First-principles data

Within r2SCAN, tetragonal Zn2OSe in I-42d, tetragonal is found to have a mean Bader charge (Zn) of 1.06 e, a mean Bader charge (O) of -1.26 e and a mean Bader charge (Se) of -0.86 e.